Simulation summary

Within HISS, interstitial oxygen near the interface between amorphous SiO₂ and the underlying amorphous InGaZnO₄ (a-InGaZnO₄, 4.7 Å from interface 1, neighbours 1 Ga + 1 In + 1 O at q = +2, 2 Ga + 2 In at q = -2) (remark: one site in one model; includes a wider rearrangement of the stack; the defect moves or rebonds away from this site; not converged with the cell's size; its depth differs with its charge; the same calculation in HSE06 missed its lab check) is found to have a spacing of the (q/q−1) and (q+1/q) charge transition levels, U_eff = ε(q/q−1) − ε(q+1/q), at q = 0 of 2.03 eV.
Ge (Fd-3m) with Mg on 3.12% of the Ge sites (1.4×10²¹ cm⁻³) (periodic array of neutral dopants, at the undoped r2SCAN lattice, no spin-orbit coupling, conduction band edge taken at L) was studied in HSE06 on r²SCAN geometries (remark: not checked against measurements), where its distance of the Fermi level below the top of the valence band when as many holes are added to the undoped host's rigid bands equals 0.726 eV and its density of states at the Fermi energy for a rigid-band model of the pristine host with equal hole density equals 6.8e+21 per eV per cm³.